Computed values

compound & case & functional & remark & result \\
\hline
amorphous SiO$_2$ with 4.1×10¹⁴ OH/cm² & reaction O-H* + SiH3(NiPr2) → O-SiH2(NiPr2)* + H2 (SiH3(NiPr2) = (diisopropylamino)silane), surface cell area 1.45 nm² & rev-vdW-DF2//r2SCAN+rVV10 & not checked against measurements; one patch of a glass that a learned potential made; the gaseous product is hardly bound there; the slab has a lower form & energy change of reaction from isolated reactants to adsorbed products -1.30 eV \\
gas-phase reaction Al(CH3CH(CH2)CH3)2(N(CH3)2) → AlH(CH3CH(CH2)CH3)(N(CH3)2) + CH3C(CH2)CH3 & - & ωB97M-V//PBE0-D3(BJ) & this method missed its lab check & reaction enthalpy at 298 K 105.2 kJ/mol \\
a Ga vacancy near the interface of Al2O3 on GaN(0001) & 6.1 Å into the GaN from interface 1, the Ga face, (0001), of GaN against Al2O3, at a site bonded to 4 N & HSE & one site in one model; a metastable level; the defect moves or rebonds away from this site; a broken-symmetry spin state; this method missed its lab check & energy of the +2/+1 transition level relative to the valence-band edge of GaN 0.96 eV; distance below the GaN CBM of the Fermi level at which charge states +2 and +1 have equal formation energy 2.25 eV; (+2/+1) charge transition level above the a-Al$_2$O$_3$ VBM 1.33 eV; conduction band minimum of amorphous Al$_2$O$_3$ minus the (+2/+1) charge transition level 4.11 eV \\
Si(100)-(2×1), with one H on each dimer atom & reaction Si-H* + HfCp(NMe2)3 → Si-NMe2* + HfH(C5H5)(NMe2)2 (HfCp(NMe2)3 = (cyclopentadienyl)tris(dimethylamido)hafnium), 1.18 nm² cell & rev-vdW-DF2//r2SCAN+rVV10 & r2SCAN+rVV10 missed its lab check on barriers; a lower path may exist & reaction barrier from the adsorbed state 1.08 eV; transition-state energy relative to the separated reactants 0.44 eV \\
(0001) face of beta-Si$_3$N$_4$ bearing 6.0 NH$_2$ and 6.0 NH species per square nanometre & C atom (in C12H30HfN3; bonded to 3 H and C; one of 6 alike) of the adsorbed product of the step N-H* + Hf(NEt2)4 → N-Hf(NEt2)3* + HNEt2, 0.67 nm⁻² coverage & PBEsol ΔSCF on r2SCAN+rVV10 geometries & its lab check passed, but had no case like this; the product may have lower forms & C 1s BE (vs. E$_{vac}$ of the adsorbate-free surface, one-point calibration to experiment) 288.88 eV \\
isolated neutral H–Ge diatomic system & classical trajectories on the repulsive branch of the lowest potential curve found, H impinging on stationary Ge, laboratory impact energy & scalar-relativistic r2SCAN & not checked against measurements & S$_n$(E = 101 eV) 2.31 eV Å²; S$_n$(E = 304 eV) 3.03 eV Å²; S$_n$(E = 1014 eV) 3.62 eV Å²; S$_n$(E = 3042 eV) 3.40 eV Å² \\
a-In$_2$O$_3$ & O atom (bonded to 4 In; 2.70 Å from the defect) at interstitial H (charge -1; as H on metal; nearest metals In at 1.8 Å, In at 2.2 Å, In at 2.8 Å, In at 3.4 Å and In at 3.5 Å) & HSE06 on r2SCAN geometries & such values missed their lab check; a learned potential made the glass; usually not the lowest form at this charge & ¹⁷O quadrupole coupling C_Q (eQV_zz/h) -2.29 MHz \\
F adsorbed on Pd(100) & most favorable site, 1.6 F atoms nm⁻² & rev-vdW-DF2 & - & maximal displacement magnitude among host atoms 0.10 angstrom; host strain energy E$_{strain}$ 0.05 eV \\
gaseous SeMe(iPr) & name: isopropyl(methyl)selenium & ωB97M-V//ωB97X-D3(BJ) & not checked against measurements & IP_ad 8.01 eV \\
gas-phase dissociation nPrCOOH → nPr + HOCO & parent molecule: butyric acid & B2GP-PLYP-D3(BJ)//ωB97X-D3(BJ) & not checked against measurements & BDE at 0 K 3.92 eV \\
O-terminated TiN(111) (1 ML of O on the sites of the next N layer, with H on one third of the O atoms) & C atom (in C5H9N2, which has no bond to the surface; bonded to H and 2 N) of reacted 1,3-dimethylimidazol-2-ylidene (turned into C5H9N2 (with H from the slab, with no bond to the surface)), 1.08 nm⁻² coverage & r2SCAN+rVV10 & an idealized termination; other products may be lower & d_C-H 1.08 angstrom; d_C-N 1.33 angstrom; height above the topmost non-hydrogen atom of the adsorbate-free surface 2.5 angstrom \\
rutile TiO2 with 2 La for Ti and 1 Mo for Ti in 8 formula units & lowest arrangement found, stress-free, space group P1, the ideal rutile cell's axes a ≤ b, single domain at 0 K and fixed strain & GGA-PBEsol & the same calculation in r2SCAN+rVV10 missed its lab check; the rutile cell is partly reconstructed; the cell is polar, so this may be a frozen ferroelectric's response; undoped rutile TiO2 comes out much too soft & smallest eigenvalue of the static dielectric tensor 15.3; second-largest principal static dielectric constant 22.2; static relative permittivity ε$_r$ (maximum principal value) 69.2 \\